HSE12 gives Sc replacing Pd (Sc_Pd) (4-fold site) in Pd2Si (P31m, #157) (1/18 substitution) a DOS within ~0.4 eV of EF of 0.156 states/eV per atom.